monoclinic MnIrSi2 (C2/m, #12) by r²SCAN+rVV10 => DOS within ~0.4 eV of E_F 0.195 states/eV per atom
hexagonal TaWCN (P-6m2, #187), neutral tungsten vacancy (VW) (next to 6 C), 32-atom cell by LAK => DOS within ~0.4 eV of E_F 0.201 states/eV per atom
rhombohedral Pd2Te3 (R-3m, #166), neutral tellurium vacancy (VTe) (6-fold site), 35-atom cell by r²SCAN+D3(BJ) => DOS within ~0.4 eV of E_F 0.526 states/eV per atom
trigonal Al (P31m, #157) by hybrid DFT (HSE06) (remark: doubtful) => DOS within ~0.4 eV of E_F 0.401 states/eV per atom
NiAs-type AlP (P63/mmc), Sn substituting for P, 1 in 18 by DFT (PBEsol) => DOS within ~0.4 eV of E_F 0.186 states/eV per atom
tetragonal Hf5Cu3 (P4/mmm, #123), neutral antisite copper on the hafnium sublattice (CuHf) (8-fold site), 32-atom cell by BLYP => DOS within ~0.4 eV of E_F 0.737 states/eV per atom
hexagonal La3CSb (P63/mmc, #194), bismuth replacing antimony (BiSb), 1 in 6 by hybrid DFT (HSE06) => DOS within ~0.4 eV of E_F 0.705 states/eV per atom
trigonal TaSn2S4Se2 (P-3m1, #164), aluminum replacing tin (AlSn), 1 in 8 by HSE06+D3(BJ) => DOS within ~0.4 eV of E_F 0.254 states/eV per atom
hexagonal YRh4Ga6 (P-6m2, #187), cobalt replacing rhodium (CoRh) (10-fold site), 1 in 12 by DFT (r2SCAN) => DOS within ~0.4 eV of E_F 0.378 states/eV per atom
Heusler-type Mn3Si by DFT (PBEsol) (remark: doubtful) => DOS within ~0.4 eV of E_F 0.962 states/eV per atom, degree of spin polarisation around E_F 64.68 %, highest spin magnetic moment among all atomic sites 2.208 Bohr magnetons; vs measured: ordered moment 1.7 μB (DO3, for Mn, B site, neutron diffraction)
cubic NbMnNiAl (F-43m, #216) by TPSS => DOS within ~0.4 eV of E_F 0.796 states/eV per atom
tetragonal BaPdCu5P2 (P4/mmm, #123), neutral phosphorus vacancy (VP), 36-atom cell by hybrid DFT (HSE06) => DOS within ~0.4 eV of E_F 0.200 states/eV per atom